[r2SCAN+rVV10 on r2SCAN geometries] ruthenium in P6₃/mmc, no. 194, brittle cleavage along a (0001) sheet of P solutes occupying Ru lattice sites, 3.95 P per nm² or 1 per 4 primitive cells of the plane, neutral cell, cut between atomic planes 2.13 Å apart (remark: not checked against measurements): rigid ΔW_sep per P atom (doped minus pure crystal) = -1.89 eV, ideal cleavage strength (rigid separation, estimated at the opening where the r2SCAN stress peaks) = 35.2 GPa, relative change in peak traction compared with the pure crystal, estimated at the r2SCAN peak opening = -16.3 %